Calculated properties

Task: estimate the B3LYP result for CuMn2InTe4 (copper manganese indium telluride) (I-42m).
Answer: calculated smallest direct gap 2.049 eV, shear modulus (Hill average) 16.74 GPa, Young's modulus (Hill average) 43.64 GPa, largest spin moment on one atom 4.547 μB, Poisson's ratio (Hill average) 0.304 and longitudinal speed of sound in a polycrystal 3.434 km/s

Task: estimate the PET-OMat-S (machine-learned potential) result for Mg4ZnS3Se2 (R3m) (+0.5% biaxial strain in the (0001) plane).
Answer: volume 24.1 Å³/atom

Q: What does GFN1-xTB (tight binding) give for TiPt2Se6 (titanium platinum selenide) (P-3m1) (under 8 GPa pressure)?
A: The lowest optical phonon at the zone centre (negative if imaginary) is -37.50 cm⁻¹.

Task: estimate the r2SCAN+SOC result for Ta2Nb2CN (P3m1) (+2% equibiaxial strain in (0001), other strain components zero).
Answer: density of states within about 0.2 eV of the Fermi level 0.388 states/eV per atom, energy relative to the unstrained cell 19.08 meV/atom and mean in-plane stress, positive in tension 10.74 GPa

Q: What does HISS give for NaRb2TlCl6 (sodium rubidium thallium chloride) (R-3)?
A: The calculated smallest direct gap is 4.111 eV.

Task: estimate the PET-OMAD-S (machine-learned potential) result for Ir5In intermetallic (P-62m).
Answer: bulk modulus 276 GPa

Q: What does rev-vdW-DF2 give for Zr4AgAl3 (Pmmm)?
A: The density of states within about 0.2 eV of the Fermi level is 0.788 states/eV per atom.

Q: What does PET-OMat-S (machine-learned potential) give for CaPd2AsP3 (Imm2) (+2.4% biaxial strain in the (001) plane)?
A: The volume is 20.8 Å³/atom.